DFT results

* one Hf atom on free-standing monolayer 1H-WSe2 with a vacancy of one W and all its six Se neighbours: HSE06+rVV10 on r²SCAN+rVV10 geometries (remark: the same calculation in r2SCAN+rVV10 missed its lab check; may not be converged; includes a lasting relaxation of the sheet; the empty opening is metastable) saddle-point energy for permeation relative to the free atom -8.93 eV, ΔETS for passing through the sheet (ref. adatom on pristine sheet) -7.28 eV